Computed values

Within ωB97M-V//ωB97X-D3(BJ), the gas-phase dissociation nPrCHO⁺ → CH2CHO + C2H5⁺ (parent molecule: butanal) (remark: not checked against measurements) is found to have a ΔE_diss(0 K) of 1.75 eV. Within ωB97M-V//ωB97X-D3(BJ), the gas-phase dissociation PMe2(OSiMe3)⁺ → PMe2⁺ + OSiMe3 (remark: not checked against measurements) is found to have a ΔE_diss(0 K) of 4.65 eV. Within ωB97M-V//ωB97X-D3(BJ), H⁺ elimination from GaH(OH)⁺ in vacuum to yield Ga(OH) (remark: not checked against measurements) is found to have a ΔE_diss(0 K) of 7.20 eV. the gas-phase dissociation V(OMe)4⁻ → V(OMe)3⁻ + OCH3 was studied in ωB97M-V//ωB97X-D3(BJ) (remark: not checked against measurements), where its ΔE_diss(0 K) equals 3.97 eV.